## monoclinic hafnium oxide (No. 14), C_O-Sc_Hf associate, charge +2, spin 1/2, on the O site with 3 Hf at a mean 2.08 Å, about C1 symmetry, nucleus: O with 4 Hf at 2.11 to 2.29 Å, 2.54 Å from the atom with the most spin
PBEsol on HSE06 geometries results
isotropic ¹⁷O hyperfine coupling a: -9.20 MHz
axial ¹⁷O hyperfine coupling b (A∥ = a + 2b): -2.89 MHz
quadrupole coupling eQVzz/h of ¹⁷O: -0.98 MHz
net spin on the atom (in its Voronoi cell): 0.024 electrons

## alpha-Al2O3 (R-3c), interstitial Rh, charge +2, spin 1/2, about Ci symmetry, nucleus: O with 4 Al at 1.85 to 1.98 Å, 4.67 Å from the atom with the most spin, mean of 2 alike
HSE06 results
isotropic ¹⁷O hyperfine coupling a: -3.54 MHz
axial ¹⁷O hyperfine coupling b (A∥ = a + 2b): -0.73 MHz
quadrupole coupling eQVzz/h of ¹⁷O: 2.28 MHz
field-gradient asymmetry η: 0.65
net spin on the atom (in its Voronoi cell): 0.004 electrons
net p spin on the atom (in its PAW sphere): 0.003 electrons

## α-quartz germanium dioxide, F_O-V_Ge associate, charge 0, spin 1/2, about C1 symmetry, nucleus: O with 2 Ge at 1.74 to 1.75 Å, 2.88 Å from the atom with the most spin
r2SCAN on HSE06 geometries results
remark: in a test radical the isotropic part was over 25% off the all-electron value
isotropic ¹⁷O hyperfine coupling a: -11.2 MHz
axial ¹⁷O hyperfine coupling b (A∥ = a + 2b): -3.20 MHz

## hafnon (hafnium silicate), B_Si-Si_Hf associate, charge 0, spin 1/2, about C1 symmetry, nucleus: O with 1 Si at 1.68 Å and 1 Hf at 2.49 Å, with the most spin
PBEsol on HSE06 geometries results
remark: a lower, rearranged state exists
isotropic ¹⁷O hyperfine coupling a: -39.0 MHz
axial ¹⁷O hyperfine coupling b (A∥ = a + 2b): -97.3 MHz
net spin on the atom (in its Voronoi cell): 0.619 electrons

## α-quartz silica, Os_Si defect, charge +2, spin 1, about C2 symmetry, nucleus: O with 2 Si at 1.58 to 1.62 Å, 3.95 Å from the atom with the most spin, mean of 2 alike
r2SCAN on HSE06 geometries results
remark: the ground state is unsure; in a test radical the isotropic part was over 25% off the all-electron value
isotropic ¹⁷O hyperfine coupling a: -0.53 MHz
axial ¹⁷O hyperfine coupling b (A∥ = a + 2b): -0.69 MHz

## MgO (Fm-3m), Zr on Mg's site, charge 0, spin 1, about D4h symmetry, nucleus: O with 6 Mg at 2.08 to 2.12 Å, 4.73 Å from the atom with the most spin, mean of 8 alike
PBEsol on HSE06 geometries results
remark: a mean over unlike nuclei or directions
isotropic ¹⁷O hyperfine coupling a: -3.81 MHz
axial ¹⁷O hyperfine coupling b (A∥ = a + 2b): -0.12 MHz
quadrupole coupling eQVzz/h of ¹⁷O: 0.26 MHz
net spin on the atom (in its Voronoi cell): 0.002 electrons

## cubic yttrium oxide (No. 206), Cu_Y defect, charge +1, spin 1/2, on the Y site with 6 O at a mean 2.28 Å, about C1 symmetry, nucleus: O with 3 Y at 2.27 to 2.37 Å, with the most spin
DD-PBE0 on HSE06 geometries results
isotropic ¹⁷O hyperfine coupling a: -44.9 MHz
axial ¹⁷O hyperfine coupling b (A∥ = a + 2b): -126 MHz
quadrupole coupling eQVzz/h of ¹⁷O: -15.1 MHz
net spin on the atom (in its Voronoi cell): 0.858 electrons

## wurtzite ZnO (P63mc), Na on Zn's site next to a vacancy of O, charge 0, spin 1/2, about Cs symmetry, nucleus: O with 4 Zn at 1.93 to 2.01 Å, 4.6 Å from the atom with the most spin
DD-PBE0 on HSE06 geometries results
remark: this charge is never the stable one
isotropic ¹⁷O hyperfine coupling a: -14.6 MHz
axial ¹⁷O hyperfine coupling b (A∥ = a + 2b): -3.51 MHz
quadrupole coupling eQVzz/h of ¹⁷O: -1.00 MHz
net spin on the atom (in its Voronoi cell): 0.021 electrons